r2SCAN shifted to the HSE06 gap gives ZnCaP2O7 (P2_1/c, monoclinic) a refractive index at 589 nm approximately along c* of 1.65, a refractive index at 589 nm for light polarized along b of 1.65 and a refractive index at 589 nm in a direction 7° from the a axis of 1.67. r2SCAN+rVV10 shifted to the HSE06 gap predicts that ULaKS4 (Imma, orthorhombic) has a n_a(589 nm) of 2.25, a refractive index at 589 nm for light polarized along b of 2.09 and an index of refraction for c-polarized light (589 nm) of 2.14. r2SCAN+U shifted to the HSE06 gap gives MoNaF4 (P2_1/c, monoclinic) a refractive index at 589 nm at 7° to the c axis of 1.54, a principal refractive index at 589 nm (axis close to the bc-plane normal) of 1.55 and a refractive index at 589 nm for light polarized along b of 1.56. r2SCAN shifted to the HSE06 gap predicts that ReRbO4 (I4_1/a, tetragonal) has an ordinary index n_o at 589 nm (E ⊥ c) of 1.83 and an index of refraction for c-polarized light (589 nm) of 1.82. r2SCAN+rVV10 shifted to the HSE06 gap gives KTlZnCl4 (P21/m) a refractive index at 589 nm for light polarized along b of 1.81, a n(589 nm) for E ⊥ bc of 1.82 and an index of refraction for c-polarized light (589 nm) of 1.86. r2SCAN+rVV10 shifted to the HSE06 gap gives C16H21AlClN (P-1, triclinic) a refractive index at 589 nm at 52° to the c axis of 1.64, a real part of the refractive index at 589 nm with the electric field 35° off the b axis of 1.78 and a refractive index at 589 nm at 38° to the c axis of 1.81. r2SCAN+rVV10 shifted to the HSE06 gap gives MgGeBr4 (C2/m, monoclinic) a principal refractive index at 589 nm (axis close to the bc-plane normal) of 2.18, a refractive index at 589 nm for light polarized along b of 2.28 and a refractive index at 589 nm at 9° to the c axis of 2.30. r2SCAN+rVV10 shifted to the HSE06 gap predicts that C24H26N4O14Zn (P-1, triclinic) has a real part of the refractive index at 589 nm with the electric field 15° off the b axis of 1.53, a refractive index at 589 nm in a direction 25° from the a axis of 1.91 and a refractive index at 589 nm at 21° to the c axis of 2.07. r2SCAN shifted to the HSE06 gap gives Ba4NaF10 (C2/m, monoclinic) a refractive index at 589 nm at 19° to the c axis of 1.47, a refractive index at 589 nm for light polarized along b of 1.48 and a refractive index at 589 nm in a direction 12° from the a axis of 1.58. r2SCAN shifted to the HSE06 gap gives PdCd2F8 (C2/m, monoclinic) a refractive index at 589 nm at 4° to the c axis of 1.71, a refractive index at 589 nm for light polarized along b of 1.77 and a principal refractive index at 589 nm (axis close to the bc-plane normal) of 1.82. r2SCAN shifted to the HSE06 gap predicts that TcTl2F6 (P-3m1, trigonal) has an ordinary index n_o at 589 nm (E ⊥ c) of 1.82 and an index of refraction for c-polarized light (589 nm) of 1.79. r2SCAN shifted to the HSE06 gap gives ZnBiLiF6 (P-31c, trigonal) an ordinary index n_o at 589 nm (E ⊥ c) of 1.65 and an index of refraction for c-polarized light (589 nm) of 1.66. r2SCAN+rVV10 shifted to the HSE06 gap gives Ga4HCl6 (Pmn21) a n_a(589 nm) of 2.03, a refractive index at 589 nm for light polarized along b of 2.03 and an index of refraction for c-polarized light (589 nm) of 2.07. r2SCAN shifted to the HSE06 gap predicts that CaB2S4 (Cccm, orthorhombic) has a n_a(589 nm) of 2.42, a refractive index at 589 nm for light polarized along b of 2.24 and an index of refraction for c-polarized light (589 nm) of 2.24. r2SCAN+rVV10 shifted to the HSE06 gap predicts that NpTlNa2Cl6 (R3, rhombohedral) has an ordinary index n_o at 589 nm (E ⊥ c) of 1.74 and an index of refraction for c-polarized light (589 nm) of 1.75. r2SCAN+rVV10 shifted to the HSE06 gap predicts that NaFrS (P4/nmm, tetragonal) has an ordinary index n_o at 589 nm (E ⊥ c) of 2.08 and an index of refraction for c-polarized light (589 nm) of 2.09. r2SCAN+U shifted to the HSE06 gap gives KFeAsF6 (C2) a refractive index at 589 nm for light polarized along b of 1.51, a refractive index at 589 nm at 9° to the c axis of 1.53 and a principal refractive index at 589 nm (axis close to the bc-plane normal) of 1.59. r2SCAN shifted to the HSE06 gap gives Mg2ScNbN4 (P2/m) a refractive index at 589 nm in a direction 30° from the a axis of 2.97, a refractive index at 589 nm at 10° to the c axis of 3.33 and a refractive index at 589 nm for light polarized along b of 3.40. r2SCAN+rVV10 shifted to the HSE06 gap gives C5H3NO3S (Pna2_1, orthorhombic) a n_a(589 nm) of 2.00, a refractive index at 589 nm for light polarized along b of 2.24 and an index of refraction for c-polarized light (589 nm) of 1.73. r2SCAN shifted to the HSE06 gap predicts that RhCoZr2As2 (Pm, monoclinic) has a refractive index at 589 nm for light polarized along b of 4.93, a n_a(589 nm) of 4.96 and a refractive index at 589 nm normal to the ab plane of 5.00. r2SCAN+U shifted to the HSE06 gap predicts that Nb2Mn2Zn2O9 (P-3c1, trigonal) has an ordinary index n_o at 589 nm (E ⊥ c) of 2.29 and an index of refraction for c-polarized light (589 nm) of 2.15. r2SCAN+U shifted to the HSE06 gap gives LiCo2O4 (C2/c) a refractive index at 589 nm at 10° to the c axis of 2.63, a refractive index at 589 nm in a direction 34° from the a axis of 2.81 and a refractive index at 589 nm for light polarized along b of 2.87. r2SCAN+rVV10 shifted to the HSE06 gap predicts that C17H16ClN3O2 (P-1, triclinic) has a refractive index at 589 nm in a direction 10° from the a axis of 1.54, a real part of the refractive index at 589 nm with the electric field 46° off the b axis of 2.01 and a refractive index at 589 nm at 33° to the c axis of 2.66. r2SCAN shifted to the HSE06 gap gives LaS2H (P2_1/m, monoclinic) a refractive index at 589 nm normal to the ab plane of 2.28, a refractive index at 589 nm for light polarized along b of 2.33 and a n_a(589 nm) of 2.40. r2SCAN+rVV10 shifted to the HSE06 gap predicts that C7H8BrCuNO (P-1) has a refractive index at 589 nm in a direction 6° from the a axis of 1.67, a real part of the refractive index at 589 nm with the electric field 19° off the b axis of 1.90 and a refractive index at 589 nm at 19° to the c axis of 1.98. r2SCAN shifted to the HSE06 gap gives ZnBaP14 (Pnma, orthorhombic) a n_a(589 nm) of 3.39, a refractive index at 589 nm for light polarized along b of 3.60 and an index of refraction for c-polarized light (589 nm) of 3.56. r2SCAN shifted to the HSE06 gap predicts that VBa2S3F2 (Pnma, orthorhombic) has a n_a(589 nm) of 2.28, a refractive index at 589 nm for light polarized along b of 2.34 and an index of refraction for c-polarized light (589 nm) of 2.17. r2SCAN shifted to the HSE06 gap gives La2Fe2S5 (Cmc21) a n_a(589 nm) of 5.59, a refractive index at 589 nm for light polarized along b of 3.25 and an index of refraction for c-polarized light (589 nm) of 3.00. r2SCAN+rVV10 shifted to the HSE06 gap gives Ba2PI (R-3m) an ordinary index n_o at 589 nm (E ⊥ c) of 2.72 and an index of refraction for c-polarized light (589 nm) of 2.67. r2SCAN+rVV10 shifted to the HSE06 gap predicts that C16H17N5O2 (Cc, monoclinic) has a refractive index at 589 nm at 37° to the c axis of 1.77, a refractive index at 589 nm for light polarized along b of 1.79 and a refractive index at 589 nm in a direction 43° from the a axis of 2.06. r2SCAN+U shifted to the HSE06 gap predicts that Ba2MgMo4O22Se4 (P1, triclinic) has a refractive index at 589 nm in a direction 25° from the a axis of 2.04, a refractive index at 589 nm at 30° to the c axis of 2.09 and a real part of the refractive index at 589 nm with the electric field 34° off the b axis of 2.14. r2SCAN shifted to the HSE06 gap with spin–orbit coupling gives CaBiS2F (P4/nmm) an ordinary index n_o at 589 nm (E ⊥ c) of 4.79 and an index of refraction for c-polarized light (589 nm) of 2.92.